Compound & Symmetry & System & Theory & Remark & Result \\
\hline
reaction N2H4* → 2 NH2* on Mo(110) precovered with 1.1 PhMe per nm² & - & surface cell area 1.75 nm² & r²SCAN+rVV10//rev-vdW-DF2 & not checked against measurements & reaction energy for separately adsorbed reactants and products -2.84 eV \\
diamond-cubic Ge & Fd-3m & Fe on Ge's site, at the measured lattice, charge -2, spin 2, about D2d symmetry, nucleus: Ge with 4 Ge at 2.43 to 2.46 Å, 4.01 Å from the atom with the most spin, mean of 4 alike & HSE06 hybrid DFT & the isotropic part lacks core polarization & ⁷³Ge hyperfine principal value A$_1$ (ordered by increasing magnitude) -1.64 MHz; ⁷³Ge principal hyperfine coupling constant of intermediate magnitude -1.65 MHz; principal ⁷³Ge HFCC of greatest magnitude -1.86 MHz \\
3C-SiC & F-43m & pair made of N at the C position and B at the C position, 3C polytype, charge +1, spin 1/2, about Cs symmetry, nucleus: Si with 2 C at 1.87 Å, 1 B at 1.91 Å and 1 N at 1.92 Å, 1.91 Å from the atom with the most spin & r²SCAN on HSE06 geometries & - & atomic spin population (Voronoi partitioning) 0.000 electrons \\
rhombohedral LaAlO$_3$ & - & pair made of Si at the Al position and Ca at the La position, charge 0, C1 symmetry, atom: the defect's Si, with 6 O as neighbours & PBEsol at r²SCAN's lattice & - & Einstein frequency along the stiffest axis (all other atoms fixed) 481 1/cm \\